| Formula | Symmetry | Method | Remark | mh* (harmonic average over directions) [mₑ] |
|---|---|---|---|---|
| AlB2N3 | Cmc21 | r2SCAN | doubtful | 1.020 |
| LaLuAl2O6 | I-42m | PBE | - | 1.058 |